DFT results

Compound, Space group, System, Theory, Remark, Result
alpha-AlF3, -, "tin substitutional on aluminum, with the pure elements as reservoirs", DFT-HSE06, not checked against measurements, defect formation energy E^f for a mid-gap Fermi level 6.26 eV; most stable charge state with the Fermi level at midgap 1 e; E_form at the VBM (q = +1) 1.00 eV; E_form at the VBM (q = 0) 7.51 eV; E_form at the VBM (q = -1) 14.26 eV
FeSi-type RuSi, P213, "sulfur substitutional on silicon, with the pure elements as reservoirs", r²SCAN with HSE06 band edges, an unsure finite-size correction; not checked against measurements, defect formation energy E^f for a mid-gap Fermi level 1.97 eV; most stable charge state with the Fermi level at midgap 2 e
h-BN, -, "cobalt in an interstitial position, with the pure elements as reservoirs", r²SCAN+rVV10 with HSE06 band edges, a lower state may be missing; not checked against measurements, defect formation energy E^f for a mid-gap Fermi level 2.88 eV; most stable charge state with the Fermi level at midgap 1 e
ordered In0.125Al0.875N, Cm, "tin substitutional on indium, an ordered alloy, with the pure elements as reservoirs", r²SCAN with HSE06 band edges, not checked against measurements, defect formation energy E^f for a mid-gap Fermi level 0.06 eV; most stable charge state with the Fermi level at midgap 1 e
GaSb, -, "magnesium substitutional on gallium, with the pure elements as reservoirs", rev-vdW-DF2 with HSE06 band edges, an unsure finite-size correction; not checked against measurements, defect formation energy E^f for a mid-gap Fermi level 0.05 eV; most stable charge state with the Fermi level at midgap -1 e
C, Fd-3m, "interstitial Ru, with the pure elements as reservoirs", DFT-HSE06, a lower state may be missing; not converged with the cell's size; a hybrid suits this metal reservoir poorly; not checked against measurements, defect formation energy E^f for a mid-gap Fermi level 19.39 eV; most stable charge state with the Fermi level at midgap 0.00 e; E_form at the VBM (q = +1) 17.06 eV; E_form at the VBM (q = 0) 19.39 eV; E_form at the VBM (q = -1) 23.01 eV
zinc blende Ge0.5Si0.5, -, "nickel substitutional on silicon, with the pure elements as reservoirs", DFT-HSE06, a hybrid suits this metal reservoir poorly; not checked against measurements, defect formation energy E^f for a mid-gap Fermi level 1.67 eV; most stable charge state with the Fermi level at midgap -1 e; E_form at the VBM (q = 0) 1.82 eV; E_form at the VBM (q = -1) 2.21 eV; E_form at the VBM (q = -2) 3.15 eV
HfZrO4, P21, "Mg on Zr's site, an ordered alloy, with the pure elements as reservoirs", rev-vdW-DF2 with HSE06 band edges, not checked against measurements, defect formation energy E^f for a mid-gap Fermi level 3.67 eV; most stable charge state with the Fermi level at midgap -2 e
zinc blende BP, -, "silicon substitutional on phosphorus, with the pure elements as reservoirs", rev-vdW-DF2 with HSE06 band edges, not checked against measurements, defect formation energy E^f for a mid-gap Fermi level 1.31 eV; most stable charge state with the Fermi level at midgap -1 e
t-HfO2, -, "erbium substitutional on hafnium, with the pure elements as reservoirs", rev-vdW-DF2 with HSE06 band edges, the guest's 4f shell is frozen; not checked against measurements, defect formation energy E^f for a mid-gap Fermi level 0.35 eV; most stable charge state with the Fermi level at midgap -1 e
sinoite (Si2ON2), -, "silver in an interstitial position, with the pure elements as reservoirs", DFT-HSE06, a lower state may be missing; not checked against measurements, defect formation energy E^f for a mid-gap Fermi level 2.60 eV; most stable charge state with the Fermi level at midgap 1 e; E_form at the VBM (q = +1) -0.70 eV; E_form at the VBM (q = -1) 9.27 eV
2H-WSe2, -, "cerium substitutional on tungsten, with the pure elements as reservoirs", rev-vdW-DF2 with HSE06 band edges, not checked against measurements, defect formation energy E^f for a mid-gap Fermi level -0.21 eV; most stable charge state with the Fermi level at midgap -1 e
α-Ga2O3, -, "copper substitutional on gallium, with the pure elements as reservoirs", r²SCAN with HSE06 band edges, not checked against measurements, defect formation energy E^f for a mid-gap Fermi level 3.96 eV; most stable charge state with the Fermi level at midgap 0.00 e
B-Ta2O5, -, "phosphorus substitutional on tantalum, with the pure elements as reservoirs", rev-vdW-DF2 with HSE06 band edges, not checked against measurements, defect formation energy E^f for a mid-gap Fermi level 4.19 eV; most stable charge state with the Fermi level at midgap 0.00 e
sellaite (MgF2), -, "molybdenum substitutional on magnesium, with the pure elements as reservoirs", rev-vdW-DF2 with HSE06 band edges, not checked against measurements, defect formation energy E^f for a mid-gap Fermi level 5.46 eV; most stable charge state with the Fermi level at midgap 1 e
α-Al2O3, R-3c, "sodium substitutional on aluminum, with the pure elements as reservoirs", DFT-HSE06, not checked against measurements, defect formation energy E^f for a mid-gap Fermi level 4.58 eV; most stable charge state with the Fermi level at midgap -2 e; E_form at the VBM (q = 0) 10.44 eV; E_form at the VBM (q = -1) 11.12 eV; E_form at the VBM (q = -2) 12.69 eV
wurtzite CdSe, -, "germanium substitutional on selenium, in the growth that favours it most, with chemical potentials relative to the elements of 0 eV for Ge and -1.45 eV for Se", r²SCAN+rVV10 with HSE06 band edges, not checked against measurements, defect formation energy E^f for a mid-gap Fermi level 2.35 eV
ZnTe, F-43m, "interstitial C, with the pure elements as reservoirs", DFT-HSE06, a lower state may be missing; not checked against measurements, defect formation energy E^f for a mid-gap Fermi level 5.74 eV; most stable charge state with the Fermi level at midgap 0.00 e; E_form at the VBM (q = +1) 4.98 eV; E_form at the VBM (q = 0) 5.74 eV; E_form at the VBM (q = -1) 6.94 eV; E_form at the VBM (q = -2) 8.99 eV
2H-MoSe2, P63/mmc, "carbon in an interstitial position, with the pure elements as reservoirs", r²SCAN+rVV10 with HSE06 band edges, a lower state may be missing; not checked against measurements, defect formation energy E^f for a mid-gap Fermi level 3.58 eV; most stable charge state with the Fermi level at midgap 0.00 e
cristobalite-like GeSe2, I-42d, "P on Se's site, with the pure elements as reservoirs", DFT-HSE06, not checked against measurements, defect formation energy E^f for a mid-gap Fermi level 1.51 eV; most stable charge state with the Fermi level at midgap -1 e; E_form at the VBM (q = +1) 1.00 eV; E_form at the VBM (q = 0) 1.58 eV; E_form at the VBM (q = -1) 2.75 eV
zinc-blende InAs, F-43m, "Zn on In's site, with the pure elements as reservoirs", r²SCAN+rVV10 with HSE06 band edges, not checked against measurements, defect formation energy E^f for a mid-gap Fermi level 0.71 eV; most stable charge state with the Fermi level at midgap -1 e
tetragonal BaTiO3, -, "magnesium substitutional on barium, with the pure elements as reservoirs", DFT-HSE06, the perfect host is probably unstable at 0 K; not checked against measurements, defect formation energy E^f for a mid-gap Fermi level 2.08 eV; most stable charge state with the Fermi level at midgap 0.00 e; E_form at the VBM (q = +4) -0.07 eV; E_form at the VBM (q = +2) 0.77 eV; E_form at the VBM (q = 0) 2.08 eV
monoclinic As2Se3, -, "tungsten in an interstitial position, with the pure elements as reservoirs", rev-vdW-DF2 with HSE06 band edges, a lower state may be missing; not checked against measurements, defect formation energy E^f for a mid-gap Fermi level 1.61 eV; most stable charge state with the Fermi level at midgap 0.00 e
rutile SnO2, -, "phosphorus substitutional on tin, with the pure elements as reservoirs", DFT-HSE06, not checked against measurements, defect formation energy E^f for a mid-gap Fermi level 0.12 eV; most stable charge state with the Fermi level at midgap 1 e; E_form at the VBM (q = +1) -1.31 eV